Simulation summary

[rev-vdW-DF2] antiparallel MoSe2-on-WSe2 heterobilayer with AbA CbC stacking, registry given from bottom to top, anions as capital letters, strained to the same lattice parameter, out-of-plane external E-field D/ε0, upward taken as positive, nuclei clamped (remark: not checked against measurements): energy relative to AbA BaB stacking at 2 V/nm = 24.93 meV per unit cell
[r2SCAN+rVV10] antiparallel bilayer of WS2 on MoS2 midway between AbA BaB and AbA CbC stacking, registry given from bottom to top, anions as capital letters, strained to the same lattice parameter, out-of-plane external E-field D/ε0, upward taken as positive, nuclei clamped (remark: not checked against measurements): energy relative to AbA BaB stacking at 2 V/nm = 19.96 meV per unit cell